DFT results

Formula & System & Functional & Remark & NQCC C_Q for ¹⁷O [MHz] \\
\hline
amorphous InGaZnO$_4$ (a-InGaZnO$_4$) & O atom (bonded to 2 In and 1 Zn; 3.17 Å from the defect) at an O vacancy (charge +2; the missing O was bonded to 2 In and 2 Zn; nearest metals Zn at 2.2 Å, In at 2.3 Å, In at 2.4 Å, Zn at 2.5 Å and Zn at 3.4 Å) & HSE06 on r2SCAN geometries & such values missed their lab check; a learned potential made the glass & 4.40 \\